## amorphous HfO2 with no terminating surface groups, reaction [C6H5N]H* + Ru(EtCp)2 → [C6H5N]Ru(EtCp)* + EtCpH (Ru(EtCp)2 = bis(ethylcyclopentadienyl)ruthenium) at a full inhibitor layer of aniline (bound by aniline → C6H6N* + H*; 1.7 per nm²), 1.19 nm² cell, gas at 10 Pa
transition-state theory on r²SCAN+rVV10 results
remark: not checked against measurements; crowded by its periodic images; one patch of a glass that a learned potential made; with estimated vibrations
Arrhenius activation energy for reaction from the adsorbed state (250 °C): 3.26 eV
log10 A (s⁻¹), reaction from the adsorbed state, 250 °C: 13.9
decadic logarithm of the rate coefficient in s⁻¹ for reaction out of the adsorbed state at 250 °C: -17.5

## clean Ru(0001) surface, reaction [C6H9]* + RuO4 → [C6H9]O2RuO2* at a full inhibitor layer of 1-hexyne (bound by BuCCH → C6H9* + ½ H2; 6.3 per nm²), less one molecule per cell,, 1.57 nm² cell, gas at 10 Pa
transition-state theory on optB88-vdW//r²SCAN+rVV10 results
remark: not checked against measurements; from a constrained structure, not a true saddle; the adsorbed precursor is ionized, so this holds only at about one per cell; the rate leaves out the wait in a deeper state, so may be far too fast; the top may be a constrained point on the way into the layer; with estimated vibrations
Arrhenius activation energy for reaction from the adsorbed state (250 °C): 0.29 eV
decadic logarithm of the rate coefficient in s⁻¹ for reaction out of the adsorbed state at 250 °C: 9.2

## clean TiN(100), reaction Ru(EtCp)2 → C14H17Ru* + H* (by C-H scission, on the surface's metal atoms; Ru(EtCp)2 = bis(ethylcyclopentadienyl)ruthenium) at a full inhibitor layer of 1-octanethiol (bound by OctSH → C8H17S* + ½ H2; 5.6 per nm²), 1.78 nm² cell, gas at 10 Pa
transition-state theory on r²SCAN+rVV10 results
remark: not checked against measurements; from a constrained structure, not a true saddle; its electronic state is in doubt; with estimated vibrations
Arrhenius activation energy for reaction from the adsorbed state (250 °C): 6.87 eV
log10 A (s⁻¹), reaction from the adsorbed state, 250 °C: 13.5
decadic logarithm of the rate coefficient in s⁻¹ for reaction out of the adsorbed state at 250 °C: -52.7

## clean Cu(111) surface, reaction [C3H7O]* + Hf(NMe2)4 → NMe2* + [C3H7O]Hf(NMe2)3 (Hf(NMe2)4 = tetrakis(dimethylamido)hafnium) at a full inhibitor layer of isopropanol (bound by iPrOH → C3H7O* + ½ H2; 3.4 per nm²), less one molecule per cell,, 1.48 nm² cell, gas at 10 Pa
transition-state theory on r²SCAN+rVV10 results
remark: not checked against measurements; from a constrained structure, not a true saddle; the products lie above the transition state; the top may be a constrained point on the way into the layer; with estimated vibrations
Arrhenius activation energy for reaction from the adsorbed state (250 °C): 0.91 eV
log10 A (s⁻¹), reaction from the adsorbed state, 250 °C: 9.9
decadic logarithm of the rate coefficient in s⁻¹ for reaction out of the adsorbed state at 250 °C: 1.1
log10 of the reverse rate constant in s⁻¹ at 250 °C: 4.4
log10 of the fraction of impinging molecules that react at 250 °C: -9.5

## SiOCH model surface of methylated a-SiO2 (2.8 Si-CH3/nm², 1.4 OH/nm²), reaction Co(CO)3(NO) → Co(CO)2(NO)* + CO at a full inhibitor layer of (dimethylamino)trimethylsilane (bound by SiMe3(NMe2) + H* → SiC3H9* + C2H7N; 0.7 per nm²), 1.45 nm² cell, gas at 10 Pa
transition-state theory on r²SCAN+rVV10 results
remark: not checked against measurements; from a constrained structure, not a true saddle; one patch of a glass that a learned potential made; the slab may have a lower form; with estimated vibrations
Arrhenius activation energy for reaction from the adsorbed state (250 °C): 1.57 eV
log10 A (s⁻¹), reaction from the adsorbed state, 250 °C: 13.3
decadic logarithm of the rate coefficient in s⁻¹ for reaction out of the adsorbed state at 250 °C: -1.9
log10 of the reverse rate constant in s⁻¹ at 250 °C: 11.1
log10 of the fraction of impinging molecules that react at 250 °C: -14.4

## clean W(110) surface, reaction WF6 → WF5* + F* at a full inhibitor layer of acetic acid (bound by AcOH → C2H3O2* + ½ H2; 7.4 per nm²), less one molecule per cell,, 1.48 nm² cell, gas at 10 Pa
transition-state theory on rev-vdW-DF2//r²SCAN+rVV10 results
remark: not checked against measurements; from a constrained structure, not a true saddle; the adsorbed precursor is ionized, so this holds only at about one per cell; the inhibitors move aside, over an unknown barrier; with estimated vibrations
Arrhenius activation energy for reaction from the adsorbed state (400 °C): 2.45 eV
decadic logarithm of the rate coefficient in s⁻¹ for reaction out of the adsorbed state at 400 °C: -7.3
log10 of the forward rate per site in s⁻¹ at 400 °C, ignoring the reverse reaction: -12.4